PBE0-D3(BJ)/SMD//B3LYP-D4 with 12 explicit outer waters run on aqueous reduction half-cell reaction [Sn(C6H6O7)(OH)2(H2O)2] + 2 e⁻ ⇌ [Sn(C6H4O7)(H2O)]²⁻ + 3 H2O, ligand, in any protonation state: citrate (remark: the method's mean absolute error on like measurements is 0.19 V) finished: E⁰ vs. standard hydrogen electrode = 0.09 V
ωB97M-V/C-PCM//B3LYP-D4 with no outer waters and a literature proton hydration energy run on electrode reaction [VOCl2(H2O)3](aq) + e⁻ → [VCl2(OH)2(H2O)2]⁻(aq) (remark: the same calculation in ωB97M-V/SMD missed its lab check) finished: E⁰ vs. standard hydrogen electrode = 0.24 V